First-principles data

r²SCAN predicts that Sr2HfFeO6 in No. 225 (biaxial ε_∥ = +1.6%, (001) plane) (remark: doubtful) has a net magnetic moment μ of 0.4 μB per atom.
TPSS predicts that Ba2CaOsO6 in Fm-3m (at 6 GPa) has a net magnetic moment μ of 0.2 μB per atom.
PBEsol predicts that GdLaRu4Si4 in No. 65 (biaxial ε_∥ = -0.5%, (010) plane) has a net magnetic moment μ of 0.7 μB per atom.
r²SCAN gives BaCrNiO4 in Pmmn a net magnetic moment μ of 0.6 μB per atom.
r²SCAN predicts that Mg4Mn6O13 in No. 217 has a net magnetic moment μ of 1.0 μB per atom.
PBEsol gives Mn2Fe2CoNi3 in No. 99 (biaxial ε_∥ = -1.5%, (001) plane) a net magnetic moment μ of 0.9 μB per atom.
HSE06 predicts that Ni3TeO6 in R3 (spins alternating (10-10) planes) has a net magnetic moment μ of 0.0 μB per atom.
LDA predicts that Co2PdNi3 in P3m1 (-4.5% biaxial strain in the (0001) plane, other dimensions held) has a net magnetic moment μ of 0.9 μB per atom.
revPBE predicts that α-manganese sulfide in No. 225 (under an applied pressure of 12 GPa) (remark: not the ground state) has a net magnetic moment μ of 2.1 μB per atom.
PBEsol gives Sr2ZrRuO6 in P4/mmm (-1% uniaxial strain along [001]) (remark: doubtful) a net magnetic moment μ of 0.0 μB per atom.
PBE0 predicts that NiAs-type manganese selenide has a net magnetic moment μ of 0.0 μB per atom.
HSE06+D3(BJ) gives GdGaAl2O6 in No. 8 a net magnetic moment μ of 0.7 μB per atom.